Simulation summary

crystal; space group; method; remark; net spin moment [μB/atom]
LuNiIn; P-62m; r2SCAN; -; 0.00
NaLi3H4; Cmmm; r2SCAN; -; 0.00
tetragonal CsPb2Cl5; I4/mcm; r2SCAN+rVV10; -; 0.00
MnP-type nickel germanide; -; PBEsol; -; 0.00
lanthanum diiodide (LaI2); P-3m1; r2SCAN+rVV10; the magnetic order is undecided; 0.03
Ni2MnAl; Fm-3m; r2SCAN; -; 1.20
WOs2; P2_1/m; r2SCAN; -; 0.00
rhombohedral calcium uranate; -; r2SCAN; -; 0.00
chalcopyrite zinc silicon phosphide; -; HSE06+D3; -; 0.00
Na3ErF6; R3; r2SCAN; 4f moments left out; 0.00
matlockite-type lead fluorobromide; -; r2SCAN; -; 0.00
Ca2YO2(PO4); Cmc2_1; r2SCAN; -; 0.00
Cu3Au-type La3In; -; r2SCAN; the magnetic order is undecided; 0.24
zirconium nickel tin half-Heusler; -; r2SCAN+rVV10; -; 0.00
BaPt2Al2; P4/nmm; r2SCAN; -; 0.00
cesium lithium tungstate (CsLiWO4); C222_1; r2SCAN; -; 0.00
dicalcium phosphate (CaHPO4); Cc; r2SCAN; -; 0.00
La2PCl2; R-3m; r2SCAN+rVV10; -; 0.00
CaLaNi3; Aem2; r2SCAN; -; 0.00
half-Heusler TiNiSb; -; r2SCAN; -; 0.00
TlHf2TiS6; P-62m; r2SCAN; the magnetic order is undecided; 0.00
Li6SnGe2O9; C2/m; r2SCAN; -; 0.00
half-Heusler ZrIrAs; F-43m; r2SCAN+rVV10; -; 0.00
EuNiC2; Amm2; r2SCAN; -; 1.75